Formula & Space group & System & Theory & Result \\
\hline
AuPt$_{3}$Zn$_{8}$ & I4/mmm & 197Au Mössbauer resonance & r²SCAN & quadrupolar splitting for Au -0.10 mm/s; EFG tensor eigenvalue V$_{zz}$ for Au -0.98 ×10²¹ V/m²; Au quadrupolar asymmetry parameter η$_{Q}$ 0.00 \\
AuKPaTe$_{3}$ & Cmcm & 197Au Mössbauer resonance & r2SCAN+rVV10 & quadrupolar splitting for Au -0.54 mm/s; EFG tensor eigenvalue V$_{zz}$ for Au -5.12 ×10²¹ V/m²; Au quadrupolar asymmetry parameter η$_{Q}$ 0.06 \\
AuNb$_{4}$Ta$_{4}$ & I4/mmm & 197Au Mössbauer resonance & r²SCAN & quadrupolar splitting for Au 0.90 mm/s; EFG tensor eigenvalue V$_{zz}$ for Au 8.52 ×10²¹ V/m²; Au quadrupolar asymmetry parameter η$_{Q}$ 0.00 \\
BIr$_{2}$LaZn$_{2}$ & P4/mmm & 193Ir Mössbauer resonance & r²SCAN & quadrupolar splitting for Ir -3.01 mm/s; EFG tensor eigenvalue V$_{zz}$ for Ir -18.6 ×10²¹ V/m²; Ir quadrupolar asymmetry parameter η$_{Q}$ 0.54 \\
Rh3Ir2Cu & P4/mmm & 193Ir Mössbauer spectrum & r²SCAN & quadrupolar splitting for Ir -0.10 mm/s; EFG tensor eigenvalue V$_{zz}$ for Ir -0.63 ×10²¹ V/m²; Ir quadrupolar asymmetry parameter η$_{Q}$ 0.00 \\
Mg3Ir & Pnma & 193Ir Mössbauer spectrum & r²SCAN & quadrupolar splitting for Ir -0.91 mm/s; EFG tensor eigenvalue V$_{zz}$ for Ir -5.51 ×10²¹ V/m²; Ir quadrupolar asymmetry parameter η$_{Q}$ 0.66 \\
Cu3Au2Be2 & C2/m & 197Au Mössbauer spectrum & r²SCAN & quadrupolar splitting for Au -2.03 mm/s; EFG tensor eigenvalue V$_{zz}$ for Au -18.6 ×10²¹ V/m²; Au quadrupolar asymmetry parameter η$_{Q}$ 0.44 \\
In$_{3}$IrPd$_{2}$Y$_{3}$ & P$\bar{6}$2m & 193Ir Mössbauer resonance & r²SCAN & quadrupolar splitting for Ir 1.94 mm/s; EFG tensor eigenvalue V$_{zz}$ for Ir 12.6 ×10²¹ V/m²; Ir quadrupolar asymmetry parameter η$_{Q}$ 0.00 \\
IrPd & Pmmn & 193Ir Mössbauer spectrum & r²SCAN & quadrupolar splitting for Ir 0.69 mm/s; EFG tensor eigenvalue V$_{zz}$ for Ir 4.40 ×10²¹ V/m²; Ir quadrupolar asymmetry parameter η$_{Q}$ 0.34 \\
Cu$_{2}$Ir$_{2}$Ni$_{7}$ & P$\bar{1}$ & 193Ir Mössbauer resonance & r²SCAN & quadrupolar splitting for Ir 0.29 mm/s; EFG tensor eigenvalue V$_{zz}$ for Ir 1.88 ×10²¹ V/m²; Ir quadrupolar asymmetry parameter η$_{Q}$ 0.02 \\
IrLa$_{6}$S$_{5}$ & C2/m & 193Ir Mössbauer resonance & r2SCAN+rVV10 & quadrupolar splitting for Ir 0.57 mm/s; EFG tensor eigenvalue V$_{zz}$ for Ir 3.23 ×10²¹ V/m²; Ir quadrupolar asymmetry parameter η$_{Q}$ 0.94 \\
Au$_{6}$LaSr$_{2}$ & P6/mmm & 197Au Mössbauer resonance & r²SCAN & quadrupolar splitting for Au 3.10 mm/s; EFG tensor eigenvalue V$_{zz}$ for Au 29.1 ×10²¹ V/m²; Au quadrupolar asymmetry parameter η$_{Q}$ 0.20 \\
Cu5Au & Cm & 197Au Mössbauer spectrum & r²SCAN & quadrupolar splitting for Au -1.01 mm/s; EFG tensor eigenvalue V$_{zz}$ for Au -9.22 ×10²¹ V/m²; Au quadrupolar asymmetry parameter η$_{Q}$ 0.44 \\
Ba8Pd3Au & R-3m & 197Au Mössbauer spectrum & r2SCAN+rVV10 & quadrupolar splitting for Au -0.66 mm/s; EFG tensor eigenvalue V$_{zz}$ for Au -6.19 ×10²¹ V/m²; Au quadrupolar asymmetry parameter η$_{Q}$ 0.00 \\
IrNi$_{5}$ & Amm2 & 193Ir Mössbauer resonance & r²SCAN & quadrupolar splitting for Ir -1.11 mm/s; EFG tensor eigenvalue V$_{zz}$ for Ir -7.18 ×10²¹ V/m²; Ir quadrupolar asymmetry parameter η$_{Q}$ 0.04 \\
IrNiSc$_{3}$ & Pmmn & 193Ir Mössbauer resonance & r²SCAN & quadrupolar splitting for Ir -1.42 mm/s; EFG tensor eigenvalue V$_{zz}$ for Ir -9.16 ×10²¹ V/m²; Ir quadrupolar asymmetry parameter η$_{Q}$ 0.22 \\
AgAu$_{2}$Pd & P4/mmm & 197Au Mössbauer resonance & r²SCAN & quadrupolar splitting for Au -0.76 mm/s; EFG tensor eigenvalue V$_{zz}$ for Au -6.86 ×10²¹ V/m²; Au quadrupolar asymmetry parameter η$_{Q}$ 0.54 \\
AuCa$_{5}$Pb$_{4}$ & P4/mmm & 197Au Mössbauer resonance & r²SCAN & quadrupolar splitting for Au 1.09 mm/s; EFG tensor eigenvalue V$_{zz}$ for Au 10.3 ×10²¹ V/m²; Au quadrupolar asymmetry parameter η$_{Q}$ 0.00 \\
BaIrRuSi$_{2}$ & I$\bar{4}$m2 & 193Ir Mössbauer resonance & r²SCAN & quadrupolar splitting for Ir 3.37 mm/s; EFG tensor eigenvalue V$_{zz}$ for Ir 21.8 ×10²¹ V/m²; Ir quadrupolar asymmetry parameter η$_{Q}$ 0.00 \\
AuGa$_{7}$Y$_{2}$ & P4mm & 197Au Mössbauer resonance & r²SCAN & quadrupolar splitting for Au -0.44 mm/s; EFG tensor eigenvalue V$_{zz}$ for Au -4.11 ×10²¹ V/m²; Au quadrupolar asymmetry parameter η$_{Q}$ 0.00 \\
Ir$_{2}$MgZn$_{6}$ & R$\bar{3}$m & 193Ir Mössbauer resonance & r²SCAN & quadrupolar splitting for Ir -1.24 mm/s; EFG tensor eigenvalue V$_{zz}$ for Ir -8.03 ×10²¹ V/m²; Ir quadrupolar asymmetry parameter η$_{Q}$ 0.00 \\
AuCsGdTe$_{3}$ & Cmcm & 197Au Mössbauer resonance & r2SCAN+rVV10 & quadrupolar splitting for Au -1.03 mm/s; EFG tensor eigenvalue V$_{zz}$ for Au -9.02 ×10²¹ V/m²; Au quadrupolar asymmetry parameter η$_{Q}$ 0.67 \\
Au$_{2}$Ga$_{2}$YZn & P$\bar{3}$m1 & 197Au Mössbauer resonance & r²SCAN & quadrupolar splitting for Au 1.33 mm/s; EFG tensor eigenvalue V$_{zz}$ for Au 12.6 ×10²¹ V/m²; Au quadrupolar asymmetry parameter η$_{Q}$ 0.00 \\
AgBa$_{4}$Ir & C2/c & 193Ir Mössbauer resonance & r²SCAN & quadrupolar splitting for Ir -3.43 mm/s; EFG tensor eigenvalue V$_{zz}$ for Ir -20.6 ×10²¹ V/m²; Ir quadrupolar asymmetry parameter η$_{Q}$ 0.69 \\
GaIr$_{2}$Y$_{2}$ & Immm & 193Ir Mössbauer resonance & r²SCAN & quadrupolar splitting for Ir -6.33 mm/s; EFG tensor eigenvalue V$_{zz}$ for Ir -37.3 ×10²¹ V/m²; Ir quadrupolar asymmetry parameter η$_{Q}$ 0.79 \\
AuGa$_{2}$Pt$_{2}$ & P4/mbm & 197Au Mössbauer resonance & r²SCAN & quadrupolar splitting for Au 0.95 mm/s; EFG tensor eigenvalue V$_{zz}$ for Au 8.98 ×10²¹ V/m²; Au quadrupolar asymmetry parameter η$_{Q}$ 0.00 \\
AuEuP & P6$_{3}$/mmc & 197Au Mössbauer resonance & r²SCAN & quadrupolar splitting for Au 4.77 mm/s; EFG tensor eigenvalue V$_{zz}$ for Au 45.0 ×10²¹ V/m²; Au quadrupolar asymmetry parameter η$_{Q}$ 0.00 \\
IrNiTaZn & I$\bar{4}$m2 & 193Ir Mössbauer resonance & r²SCAN & quadrupolar splitting for Ir -1.85 mm/s; EFG tensor eigenvalue V$_{zz}$ for Ir -12.0 ×10²¹ V/m²; Ir quadrupolar asymmetry parameter η$_{Q}$ 0.00 \\
IrZn$_{6}$ & Cmmm & 193Ir Mössbauer resonance & r²SCAN & quadrupolar splitting for Ir 2.36 mm/s; EFG tensor eigenvalue V$_{zz}$ for Ir 15.1 ×10²¹ V/m²; Ir quadrupolar asymmetry parameter η$_{Q}$ 0.25 \\
Ca2IrPdAl4 & Amm2 & 193Ir Mössbauer spectrum & r²SCAN & quadrupolar splitting for Ir 3.06 mm/s; EFG tensor eigenvalue V$_{zz}$ for Ir 19.8 ×10²¹ V/m²; Ir quadrupolar asymmetry parameter η$_{Q}$ 0.10 \\
Al$_{3}$AuSc$_{3}$Si$_{2}$ & P$\bar{6}$2m & 197Au Mössbauer resonance & r²SCAN & quadrupolar splitting for Au -0.70 mm/s; EFG tensor eigenvalue V$_{zz}$ for Au -6.59 ×10²¹ V/m²; Au quadrupolar asymmetry parameter η$_{Q}$ 0.00 \\
AuF$_{6}$Rh & C2/m & 197Au Mössbauer resonance & r2SCAN+rVV10 & quadrupolar splitting for Au 4.40 mm/s; EFG tensor eigenvalue V$_{zz}$ for Au 37.1 ×10²¹ V/m²; Au quadrupolar asymmetry parameter η$_{Q}$ 0.87 \\